Calculated properties

According to RPBE + transition-state theory with r2SCAN vibrations, V(Al) in Al3Zr in #139 (tetragonal D0₂₃ phase, Pearson symbol tI16) (remark: the same calculation in r2SCAN missed its lab check on diffusion in compounds) has a base-10 logarithm of the point-defect diffusivity (cm²/s) at 300 °C for migration within the basal plane of -10.1.
According to scalar-relativistic r2SCAN, a pair of neutral Sr and Xe atoms in vacuum (lowest electronic state found, classical scattering, repulsive part of the potential, Xe projectile on a stationary Sr target, lab-frame energy) (remark: not checked against measurements) has a nuclear stopping cross-section Sn(E) at E = 250 eV of 744 eV Å², a nuclear stopping cross-section Sn(E) at E = 750 eV of 1310 eV Å², a nuclear stopping cross-section Sn(E) at E = 2498 eV of 2290 eV Å² and a nuclear stopping cross-section Sn(E) at E = 7495 eV of 3620 eV Å².